DFT results

We ran r²SCAN+rVV10 on the reaction [C4H9S]* + MoCl5 → Cl* + [C4H9S]MoCl4 at a full inhibitor layer of butanethiol (bound by BuSH → C4H9S* + ½ H2; 6.1 per nm²), less one molecule per cell, on bare Cu(111) slab (1.48 nm² cell) (remark: not checked against measurements) and found that its reaction energy from the separated reactants to the separated products is -0.20 eV. We ran r²SCAN+rVV10//rev-vdW-DF2 on CH2CCH(a) → CH2(a) + CHC(a) at the Si-terminated NiSi2(111) surface (remark: not checked against measurements) and found that its reaction energy at infinite separation of the adsorbed species is 1.25 eV. We ran optB88-vdW//rev-vdW-DF2 on CH3CHC(O)CHC* dissociation to CH2CHC(O)CHC* + H* at the (0001) surface of ruthenium (remark: not checked against measurements) and found that its reaction energy at infinite separation of the adsorbed species is -0.32 eV. We ran HSE06-D3(BJ)//r²SCAN+rVV10 on the reaction OctPO3H2 → C8H18O3P* + H* (by O-H scission, opening one of the surface's Si-O bonds; OctPO3H2 = octylphosphonic acid) on a-SiO2 with a surface OH coverage of 4.1 per nm² (2.90 nm² cell) (remark: not checked against measurements; one patch of a glass that a learned potential made; the slab has a lower form) and found that its reaction energy with the products still adsorbed, referenced to the separated reactants is -2.05 eV. When CH3C(ads) → CH3(ads) + C(ads) on mixed-terminated (Co/Si) CoSi(100) is calculated with r²SCAN+rVV10//rev-vdW-DF2 (remark: not checked against measurements; the surface itself rearranges; the slab's lower magnetic state isn't used), the reaction energy at infinite separation of the adsorbed species is 0.97 eV. When the reaction O-H* + MoCl5 → O-MoCl4* + HCl at a full inhibitor layer of butylphosphonic acid (bound by BuPO3H2 + OH* → PC4H10O3* + H2O; 3.4 per nm²), less one molecule per cell, on a-TiO2 with a surface OH coverage of 4.1 per nm² (1.46 nm² cell) is calculated with rev-vdW-DF2//r²SCAN+rVV10 (remark: not checked against measurements; one patch of a glass that a learned potential made; the reference layer relaxed to a lower form), the reaction energy from the separated reactants to the separated products is 1.12 eV. When the reaction SiO* → O* + Si* on Si-terminated Mo3Si(110) is calculated with rev-vdW-DF2 (remark: not checked against measurements), the reaction energy at infinite separation of the adsorbed species is 0.15 eV. When the reaction Br* + H* → HBr(g) (recombinative desorption) at two bonded surface atoms (Si-Br and C-H) on otherwise H-passivated 4H-SiC(11-20) (1.07 nm² cell) is calculated with RPBE//r²SCAN+rVV10 (remark: not checked against measurements), the reaction energy with products at infinite separation is 3.19 eV, the reaction energy, final state = products on the surface before desorption is 3.34 eV and the product desorption energy is -0.15 eV. We ran rev-vdW-DF2//r²SCAN+rVV10 on the reaction Mo(CO)6 → Mo(CO)5* + CO on a-Si2N2O with NH2, OH and NH surface densities of 1.7, 3.4 and 3.4 nm⁻² (1.18 nm² cell) (remark: not checked against measurements; its edge-sharing tetrahedra may be unusually reactive; one patch of a glass that a learned potential made; the slab has a lower form) and found that its reaction energy with the products still adsorbed, referenced to the separated reactants is 0.31 eV, its reaction energy from the separated reactants to the separated products is 0.44 eV and its by-product desorption energy is 0.13 eV. We ran rev-vdW-DF2 on the reaction cyclo[CH2CH2CH2CH2CH2]* → cyclo[CH2CH2CH2CH2CH]* + H* on Ir(211) (remark: not checked against measurements) and found that its reaction energy at infinite separation of the adsorbed species is -0.75 eV. When the ligand transfer Cl* + Zn(C2H5)2 → C2H5* + ZnCl(C2H5), which hands C2H5 to a top Ni atom (originally bonded to 5 Cl) on NiCl2(10-14) slab (1.44 nm² cell) is calculated with r²SCAN+rVV10 (remark: not checked against measurements; its electronic state is in doubt), the reaction energy from the separated reactants to the separated products is 0.72 eV, the ΔE from separated reactants to adsorbed products, prior to desorption is -0.25 eV and the E_des of the gaseous product is 0.97 eV. We ran r²SCAN+rVV10 on the reaction Ga(CH3)3(g) → Ga(CH3)2* + CH3* (dissociative adsorption) at the two atoms of one dimer (bare Si and bare Si) on otherwise H-passivated Si(001)-2×1 surface (2.36 nm² cell) (remark: not checked against measurements) and found that its E(product) − E(separated reactants) is -2.93 eV. When the elementary step MoCl5(ads) + Si(ads) → MoCl4(ads) + SiCl(ads) on the Si-terminated (110) surface of Mo5Si3 is calculated with RPBE//rev-vdW-DF2 (remark: this method puts whole depositions too far uphill; a bond is so stretched that an adsorbate may be little more than its pieces), the reaction energy at infinite separation of the adsorbed species is -1.18 eV. We ran RPBE//r²SCAN+rVV10 on the etch step *PtF4 + *F → PtF5(g) (the Pt is an adatom, and takes F from the terrace) on Pt(111) with a terrace F coverage of 3.7 nm⁻² (1.07 nm² cell) (remark: not checked against measurements; its electronic state is in doubt; other bonds change too; the open-shell product is less sure) and found that its overall reaction energy to the desorbed products is 1.78 eV, its E_des of the gaseous product is 1.74 eV and its desorption energy of the gaseous product from its lowest adsorbed form found is 1.30 eV. We ran r²SCAN+rVV10//rev-vdW-DF2 on the breakup of surface-bound CH3CH2CH3 into surface-bound CH3CH2CH2 and H fragments on (021)-oriented, Si-terminated C49 TiSi2 (crystal axes chosen so that a < c < b) (remark: not checked against measurements) and found that its reaction energy at infinite separation of the adsorbed species is -0.70 eV. We ran rev-vdW-DF2//r²SCAN+rVV10 on the reaction toluidine → C7H8N* + H* (by C-H scission; toluidine = p-toluidine) on bare Mo(110) slab (1.12 nm² cell) (remark: not checked against measurements) and found that its reaction energy before product desorption, relative to the separated reactants, with the surface annealed is -3.91 eV.